With HISS, we obtain for an N vacancy with added O near the SiO₂/GaN(11̄00) interface (0.5 Å from interface 1 on the GaN side) (remark: one site in one model; includes a wider rearrangement of the stack; the carrier is trapped on other atoms nearby; not checked against measurements) a binding energy (positive if bound) relative to a free O atom (charge 0 before and after) of 7.09 eV.